First-principles data

ωB97M-V/SMD//B3LYP-D4 with no outer waters run on [Sn(H₃SiO₄)₂(OH)₂(H₂O)₂]⁰(aq), octahedral, singlet, ligand bound by 2 O, protonated at O ×6; ligand, in any protonation state: silicate finished: lowest Wiberg bond order from Sn to the ligand's O = 0.52, highest Wiberg bond order from Sn to the ligand's O = 0.53, minimum Sn–OH Wiberg bond order = 0.58, greatest Wiberg bond index from Sn to a hydroxido ligand = 0.64, lowest Sn–OH2 Wiberg bond index = 0.29, highest Wiberg bond index (WBI) between Sn and a coordinated water molecule = 0.31